DFT results

r2SCAN run on orthorhombic MnNiGe [Pnma] finished: density = 7.83 g/cm³, energy above competing phases = 14 meV/atom, cohesive energy = 4.24 eV/atom, states at Fermi level = 0.45 per eV per atom
r2SCAN run on pseudowollastonite-type SrSiO3 finished: density = 3.65 g/cm³, energy above competing phases = -57 meV/atom, cohesive energy = 6.27 eV/atom [experimental value: density 3.65 g/cm³ (monoclinic)]
r2SCAN+U run on MgCoAs2O7 [C2] finished: density = 4.39 g/cm³, energy above competing phases = 9 meV/atom
r2SCAN+U run on Li2Mo4O13 [P-1] finished: density = 4.01 g/cm³, energy above competing phases = 11 meV/atom
r2SCAN run on Mg3Si2O5(OH)4 [P31m] finished: density = 2.58 g/cm³, energy above competing phases = -10 meV/atom, cohesive energy = 5.17 eV/atom [experimental value: density 2.55 g/cm³ (lizardite)]
r2SCAN run on Y3GaO [Cmcm] finished: density = 5.55 g/cm³, energy above competing phases = 36 meV/atom, cohesive energy = 5.19 eV/atom, states at Fermi level = 0.50 per eV per atom
r2SCAN run on La2Cu6P5 [I4/mmm] finished: density = 6.39 g/cm³, energy above competing phases = 10 meV/atom, cohesive energy = 4.37 eV/atom, states at Fermi level = 0.36 per eV per atom
r2SCAN run on Hf2S [P6_3/mmc] finished: density = 11.13 g/cm³, energy above competing phases = -43 meV/atom, states at Fermi level = 0.37 per eV per atom [experimental value: density 11 g/cm³ (x-ray)]
r2SCAN run on Mn3CoGe [P213] finished: density = 7.33 g/cm³, energy above competing phases = 65 meV/atom, cohesive energy = 3.81 eV/atom, states at Fermi level = 0.32 per eV per atom
r2SCAN run on Sc2GeTe4 [C2/m] finished: density = 5.31 g/cm³, energy above competing phases = 53 meV/atom, cohesive energy = 4.00 eV/atom
r2SCAN+rVV10 run on Bi2SiO5 [Cmc2_1] finished: density = 7.97 g/cm³, energy above competing phases = 2 meV/atom, cohesive energy = 5.07 eV/atom
r2SCAN+rVV10 run on orthorhombic MgSiN2 finished: density = 3.16 g/cm³, energy above competing phases = -187 meV/atom, cohesive energy = 5.48 eV/atom [experimental value: density 3.12 g/cm³ (X-ray density, X-ray powder diffraction)]
r2SCAN run on beta-Ge3N4 finished: density = 5.27 g/cm³, cohesive energy = 4.56 eV/atom [experimental value: Ge3N4 (phase not stated): density 5.2 g/cm³]
r2SCAN+U run on tetragonal perovskite KCrF3 finished: density = 3.35 g/cm³, energy above competing phases = 47 meV/atom
r2SCAN run on MnNi4Al3 [Im-3m] finished: density = 6.48 g/cm³, energy above competing phases = 24 meV/atom, cohesive energy = 4.64 eV/atom, states at Fermi level = 0.37 per eV per atom
r2SCAN run on SrAu2In2 [Pnma] finished: density = 9.51 g/cm³, energy above competing phases = -15 meV/atom, cohesive energy = 3.32 eV/atom, states at Fermi level = 0.43 per eV per atom
r2SCAN run on LaRu2Si [Cmcm] finished: density = 8.06 g/cm³, energy above competing phases = 16 meV/atom, cohesive energy = 5.93 eV/atom, states at Fermi level = 0.56 per eV per atom
r2SCAN run on LaCu2GaGe [P4/nmm] finished: density = 7.50 g/cm³, energy above competing phases = -13 meV/atom, cohesive energy = 4.26 eV/atom, states at Fermi level = 0.40 per eV per atom
r2SCAN run on BiRu2O6 [P-31m] finished: density = 7.31 g/cm³, energy above competing phases = 28 meV/atom, cohesive energy = 4.71 eV/atom
r2SCAN run on Ti2NbC3 [Pnma] finished: density = 5.90 g/cm³, energy above competing phases = -2 meV/atom, cohesive energy = 7.34 eV/atom, states at Fermi level = 0.25 per eV per atom
r2SCAN+rVV10 run on CuTe2 [C2/m] finished: density = 7.39 g/cm³, energy above competing phases = 29 meV/atom, cohesive energy = 3.06 eV/atom, states at Fermi level = 0.45 per eV per atom
r2SCAN run on Y3CoAl3 [Cmcm] finished: density = 4.32 g/cm³, energy above competing phases = 83 meV/atom, cohesive energy = 4.34 eV/atom, states at Fermi level = 0.48 per eV per atom
r2SCAN+rVV10 run on RbBS2 [R-3c] finished: density = 2.51 g/cm³, energy above competing phases = -39 meV/atom, cohesive energy = 4.34 eV/atom
r2SCAN run on TaNb2B6 [P6/mmm] finished: density = 8.66 g/cm³, energy above competing phases = 24 meV/atom, cohesive energy = 7.17 eV/atom, states at Fermi level = 0.32 per eV per atom